## Pt2ZrO6 (space group No. 136)
DFT (r2SCAN) results
shear modulus G: 75 GPa
Young's modulus of elasticity: 204 GPa

## Ba2PdCu (space group P63/mmc)
r2SCAN+rVV10 results
net spin moment: 0.00 μB/atom